Simulation summary

Task: estimate the G0W0+BSE result for ordered NaMg0.5Hg0.5F3 in R3 (+1% uniaxial deformation along [1-100], cell otherwise fixed).
Answer: ground-state direct-exciton binding energy 1.797 eV, spectral position of the lowest-energy bright exciton 4.929 eV and index of refraction at 589 nm (excitons included) 1.523

Task: estimate the PBEsol+U result for ScInCu2O4 in P-3m1 (1 + 1 superlattice).
Answer: average volume per atom 13.1 Å³ per atom

Task: estimate the DFT-r2SCAN result for Mg2ZrSO3 in Cm.
Answer: formation energy from the elements -2.76 eV per atom

Q: What does DFT-HSE06 give for RbKMgO2 in I4mm?
A: The theoretical minimum direct energy gap is 2.138 eV.

Task: estimate the PET-MAD-S 1.6 (machine-learned potential) result for ordered Mg0.375Hg0.125Zn0.5S in P3m1 (remark: without LO-TO splitting).
Answer: highest optical phonon frequency at Γ 409 1/cm

Q: What does WC give for HfV3P2 in I4mm ((110) plane strained biaxially by +1.5%)?
A: The theoretical band gap is 0.00 eV.

Q: What does DFT-HSE06 give for CsRbHCl in R3m (biaxially strained by +1.6% in the (0001) plane, cell otherwise fixed)?
A: The wavenumber of the lowest-lying optical phonon at the Brillouin zone centre (negative if imaginary) is 44.85 1/cm.

Task: estimate the DFT-HSE06 result for Zr4CuPd3Al4 in P2/m.
Answer: magnetic moment 0.35 μB/atom